Simulation summary

With r2SCAN+rVV10, we obtain for MoO<sub>2</sub>Cl<sub>2</sub> on Ge(100)-(2×1) with each dimer atom capped by a single H (undissociated, 0.78 molecules/nm²) (remark: not checked against measurements; at best metastable, as a reacted form is lower in r2SCAN+rVV10) a binding energy to the surface (negative if bound) of -0.48 eV. Calculations on benzotriazole adsorbed on fluorinated monoclinic HfO2(-111), with 18.3 F per nm² (undissociated, 0.76 molecules/nm²) with RPBE-D3//r2SCAN+rVV10 (remark: not checked against measurements; the surface is metastable, as it has a lower form; a bond of the surface opens) yield a binding energy to the surface (negative if bound) of -0.90 eV.